r²SCAN on rescaled PBEsol geometries predicts that a free-standing 2.97 nm thick (0001) film of Co (P6$_3$/mmc, No. 194) (15-monolayer film, J ∥ [1$\bar{1}$00], 300 K) (remark: not checked against measurements) has a ballistic conductance per unit width G/W of 38.8 G₀/nm, a ballistic conductance normalised to cross-sectional area of 1.00 ×10¹⁵ S/m², a per-area ballistic conductance ratio (G/A)/(G/A)_bulk of 0.974, a fraction of bulk conductivity at the same constant scattering time of 1.03 and a majority-spin ballistic conductance fraction G$_{maj}$/(G$_{maj}$ + G$_{min}$) of 51 %.
RPBE on rescaled r²SCAN geometries predicts that a free-standing 0.67 nm thick (010) film of Ni1 Si1 (Pnma, No. 62) (4-monolayer film, J ∥ [001], 300 K) (remark: not checked against measurements) has a ballistic electrical conductance per unit width with a rigid -0.2 eV shift of the Fermi level of 4.21 G₀/nm, a ballistic electrical conductance per unit width with a rigid -0.1 eV shift of the Fermi level of 3.71 G₀/nm, a ballistic electrical conductance per unit width with a rigid +0.1 eV shift of the Fermi level of 4.24 G₀/nm and a ballistic electrical conductance per unit width with a rigid +0.2 eV shift of the Fermi level of 4.47 G₀/nm.
PBEsol + non-self-consistent spin-orbit coupling on rescaled r²SCAN geometries predicts that a free-standing 1.79 nm thick (110) film of W (Im-3m) (8 atomic layers, 300 K, current along [001]) (remark: not checked against measurements) has a ballistic conductance per unit width G/W of 23.8 G₀/nm, a ballistic conductance normalised to cross-sectional area of 1.03 ×10¹⁵ S/m², a per-area ballistic conductance ratio (G/A)/(G/A)_bulk of 1.16 and a fraction of bulk conductivity at the same constant scattering time of 0.982.
r²SCAN gives a free-standing 0.71 nm thick (100) film of Co1 Si2 (Fm$\bar{3}$m, No. 225) (5 atomic layers, Si-terminated on both sides, T = 300 K, transport along [011]) (remark: not checked against measurements) a ballistic conductance per unit width G/W of 7.17 G₀/nm, a ballistic conductance normalised to cross-sectional area of 0.784 ×10¹⁵ S/m², a per-area ballistic conductance ratio (G/A)/(G/A)_bulk of 0.982 and a fraction of bulk conductivity at the same constant scattering time of 0.876.
RPBE on rescaled r²SCAN geometries predicts that a free-standing 1.07 nm thick (111) film of NiAl (Pm-3m) (13 atomic layers, both faces Al-terminated, 300 K, current along [1-21]) (remark: not checked against measurements) has a ballistic electrical conductance per unit width with a rigid -0.2 eV shift of the Fermi level of 10.8 G₀/nm, a ballistic electrical conductance per unit width with a rigid -0.1 eV shift of the Fermi level of 10.2 G₀/nm, a ballistic electrical conductance per unit width with a rigid +0.1 eV shift of the Fermi level of 10.3 G₀/nm and a ballistic electrical conductance per unit width with a rigid +0.2 eV shift of the Fermi level of 11.2 G₀/nm.
RPBE on rescaled r²SCAN geometries predicts that a free-standing 0.8 nm thick (100) film of Al2 Cu1 (I4/mcm, No. 140) (8 atomic planes thick, aluminum outermost on each side, initially 1.09 Å from the aluminum plane beneath, conduction along [001] at 300 K) (remark: not checked against measurements) has a ballistic electrical conductance per unit width with a rigid -0.2 eV shift of the Fermi level of 8.93 G₀/nm, a ballistic electrical conductance per unit width with a rigid -0.1 eV shift of the Fermi level of 8.77 G₀/nm, a ballistic electrical conductance per unit width with a rigid +0.1 eV shift of the Fermi level of 8.43 G₀/nm and a ballistic electrical conductance per unit width with a rigid +0.2 eV shift of the Fermi level of 8.99 G₀/nm.
RPBE on rescaled r²SCAN geometries predicts that a free-standing 0.73 nm thick (111) film of Mo (Im$\bar{3}$m, No. 229) (thickness: 8 atomic layers, top-side adsorbate: ordered F at 5.8 atoms/nm², temperature: 300 K, transport direction: [10$\bar{1}$]) (remark: not checked against measurements) has a ballistic electrical conductance per unit width with a rigid -0.2 eV shift of the Fermi level of 5.24 G₀/nm, a ballistic electrical conductance per unit width with a rigid -0.1 eV shift of the Fermi level of 6.21 G₀/nm, a ballistic electrical conductance per unit width with a rigid +0.1 eV shift of the Fermi level of 4.59 G₀/nm and a ballistic electrical conductance per unit width with a rigid +0.2 eV shift of the Fermi level of 3.08 G₀/nm.
PBEsol on rescaled r²SCAN geometries gives a free-standing 1.06 nm thick (110) film of Al1 Ir1 (Pm$\bar{3}$m, No. 221) (thickness: 5 atomic layers, top-side adsorbate: ordered O at 7.9 atoms/nm², temperature: 300 K, transport direction: [001]) (remark: not checked against measurements) a ballistic electrical conductance per unit width with a rigid -0.2 eV shift of the Fermi level of 10.1 G₀/nm, a ballistic electrical conductance per unit width with a rigid -0.1 eV shift of the Fermi level of 10.2 G₀/nm, a ballistic electrical conductance per unit width with a rigid +0.1 eV shift of the Fermi level of 9.96 G₀/nm and a ballistic electrical conductance per unit width with a rigid +0.2 eV shift of the Fermi level of 9.70 G₀/nm.